Computed values

formula & case & theory & remark & result \\
\hline
ZrSi₂(010)/Si(001) interface with Ga substituted for Si & sheet concentration of 1.69×10¹⁴ atoms/cm² & r2SCAN & the contact is strongly strained; a lone dopant may differ; an idealized interface; this method failed its lab check & site energy w.r.t. the main interface site (substitutional, bulk-like Si) 0.84 eV; substitutional impurity energy in the seventh atomic plane of silicon, referenced to the principal interface site 0.73 eV; site energy when replacing a host atom in the third silicon atomic layer, with the main interface site taken as zero 0.32 eV; energy at the substitutional site in the second Si atomic layer relative to the main interface site 0.11 eV; energy on the substitutional site in the first atomic layer of Si relative to the main interface site 0.15 eV; energy difference ΔE (Si site in the 2nd ZrSi₂ atomic plane minus main interfacial site) 0.00 eV \\
interfacial In_Ge or In_Si defect in the Si₀.₅Ge₀.₅/Si(110) heterostructure & sheet concentration of 1.19×10¹⁴ atoms/cm² & r2SCAN & the alloy is an ordered stand-in & site energy w.r.t. the main interface site (substitutional, bulk-like Si) 0.21 eV; relative energy when substituting for Si in the 5th Si atomic layer (main interface site = 0) 0.21 eV; site energy when replacing a host atom in the third silicon atomic layer, with the main interface site taken as zero 0.18 eV; energy on the substitutional site in the first atomic layer of Si relative to the main interface site 0.10 eV; energy with respect to the main interfacial site when replacing germanium in the first atomic layer of Si₀.₅Ge₀.₅ 0.04 eV; energy with respect to the main interfacial site when replacing silicon in the first atomic layer of Si₀.₅Ge₀.₅ 0.06 eV \\
PdGe(001)/Ge(111) interface with C substituted for Ge & sheet concentration of 1.2×10¹⁴ atoms/cm² & r2SCAN & another sort of site lies lower; an idealized interface; this method failed its lab check & site energy w.r.t. the main interface site (substitutional, bulk-like Ge) 0.56 eV; relative energy ΔE (Ge site, Ge atomic layer 6, main interface site = 0) 0.52 eV; site energy when replacing a host atom in the third germanium atomic layer, with the main interface site taken as zero 0.31 eV; energy at the substitutional site in the second Ge atomic layer relative to the main interface site 0.12 eV; energy on the substitutional site in the first atomic layer of Ge relative to the main interface site 0.00 eV; substitutional impurity energy on the germanium site in the bulk region of PdGe, referenced to the principal interface site 2.03 eV \\
Ge on (001)-oriented Si₀.₂₅Ge₀.₇₅ with N occupying Ge or Si lattice sites at the interface & sheet concentration of 1.59×10¹⁴ atoms/cm² & r2SCAN & another sort of site lies lower; the alloy is an ordered stand-in & substitutional impurity energy on the germanium site in the bulk region of Si₀.₂₅Ge₀.₇₅, referenced to the principal interface site 0.01 eV; substitutional impurity energy on the silicon site in the bulk region of Si₀.₂₅Ge₀.₇₅, referenced to the principal interface site 0.10 eV; E_rel of an interstitial in the Si₀.₂₅Ge₀.₇₅ interior vs. the main interface site -1.23 eV; energy change on moving the dopant from the main interface site to the Ge site in the sixth atomic layer on the Si₀.₂₅Ge₀.₇₅ side 0.02 eV; relative energy ΔE at the substitutional Ge site in the third atomic layer of Si₀.₂₅Ge₀.₇₅ (main interface site taken as zero) 0.03 eV; interfacial interstitial energy relative to the main interface site -1.20 eV \\
Ag(111)/Si(111) interface with In on the Si site & sheet concentration of 1.95×10¹⁴ atoms/cm² & r2SCAN & another sort of site lies lower; a lone dopant may differ; an idealized interface; this method failed its lab check & energy at the substitutional site in the second Ag atomic layer relative to the main interface site -1.10 eV; site energy w.r.t. the main interface site (substitutional, bulk-like Ag) -1.03 eV \\
In₀.₂₅Ga₀.₇₅N/GaN(0001) heterostructure with an interfacial N atom replaced by Se & sheet concentration of 2.85×10¹⁴ atoms/cm² & r2SCAN & - & substitutional impurity energy on the nitrogen site in the bulk region of GaN, referenced to the principal interface site 0.50 eV; energy change on moving the dopant from the main interface site to the N site in the sixth atomic layer on the GaN side 0.46 eV; energy of the N-site substitutional defect in the fourth atomic layer on the GaN side, relative to the primary interface site 0.42 eV; energy difference ΔE (N site in the 2nd GaN atomic plane minus main interfacial site) 0.30 eV; energy with respect to the main interfacial site when replacing nitrogen in the first atomic layer of In₀.₂₅Ga₀.₇₅N 0.00 eV; substitutional impurity energy on the nitrogen site in the bulk region of In₀.₂₅Ga₀.₇₅N, referenced to the principal interface site 0.15 eV \\
Pb in place of Ge or Si at the interface of Si0.75Ge0.25 on Si(110) & 1.19×10¹⁴ per cm² & HSE06 & the alloy is an ordered stand-in & site energy w.r.t. the main interface site (substitutional, bulk-like Si) 0.02 eV; energy at the substitutional site in the second Si atomic layer relative to the main interface site 0.01 eV; energy on the substitutional site in the first atomic layer of Si relative to the main interface site 0.00 eV; substitutional impurity energy on the silicon site in the bulk region of Si₀.₇₅Ge₀.₂₅, referenced to the principal interface site 0.03 eV \\
As_Si at the C49-TiSi₂(021)/Si(110) interface & sheet concentration of 1.19×10¹⁴ atoms/cm² & HSE06 & the contact is strongly strained; an idealized interface; the same calculation in r2SCAN failed its lab check & site energy w.r.t. the main interface site (substitutional, bulk-like Si) 1.21 eV; site energy when replacing a host atom in the third silicon atomic layer, with the main interface site taken as zero 0.79 eV; energy on the substitutional site in the first atomic layer of Si relative to the main interface site 0.00 eV; substitutional impurity energy on the Si site in bulk C49-TiSi₂, relative to the main interface site 0.94 eV \\
P-doped TiC(111)/4H-SiC(0001̄) interface (P on Si site) & sheet concentration of 3.05×10¹⁴ atoms/cm² & r2SCAN & a nearly equal site gives another shift; an idealized interface; this method failed its lab check on Si and Ge & ΔE(X_Si, 4H-SiC bulk) vs. main interface site 0.24 eV; substitutional impurity energy on the Si site in the sixth atomic layer of 4H-SiC, relative to the main interface site 0.22 eV; ΔE(X_Si, 4th atomic layer of 4H-SiC) vs. main interface site 0.07 eV; layer-resolved impurity site energy, silicon site, atomic layer 2 of SiC (4H polytype), vs. main interface site 0.00 eV \\
N_Si at the C49-TiSi₂(021)/Si(110) interface & sheet concentration of 1.19×10¹⁴ atoms/cm² & HSE06 & another sort of site lies lower; the contact is strongly strained; a lone dopant may differ; an idealized interface; the same calculation in r2SCAN failed its lab check & site energy when replacing a host atom in the third silicon atomic layer, with the main interface site taken as zero 1.78 eV; energy on the substitutional site in the first atomic layer of Si relative to the main interface site -0.04 eV; interfacial interstitial energy relative to the main interface site -0.80 eV; substitutional impurity energy on the Si site in bulk C49-TiSi₂, relative to the main interface site 2.08 eV \\
PtSi(110)/Si(111) interface with Ge substituted for Si & sheet concentration of 1.3×10¹⁴ atoms/cm² & r2SCAN & an idealized interface; this method failed its lab check & site energy w.r.t. the main interface site (substitutional, bulk-like Si) 0.06 eV; relative energy ΔE (Si site, Si atomic layer 6, main interface site = 0) 0.05 eV; site energy when replacing a host atom in the third silicon atomic layer, with the main interface site taken as zero 0.03 eV; energy at the substitutional site in the second Si atomic layer relative to the main interface site 0.02 eV; energy on the substitutional site in the first atomic layer of Si relative to the main interface site 0.00 eV; substitutional impurity energy on the silicon site in the bulk region of PtSi, referenced to the principal interface site 0.50 eV \\
H as an interstitial at the interface of NiSi(101) on Si(111) & 1.95×10¹⁴ per cm² & HSE06 & an idealized interface; the same calculation in r2SCAN failed its lab check & energy of an interstitial in bulk Si relative to the main interface site 1.81 eV; interfacial interstitial energy relative to the main interface site 0.00 eV; E_rel of an interstitial in the NiSi interior vs. the main interface site 0.96 eV \\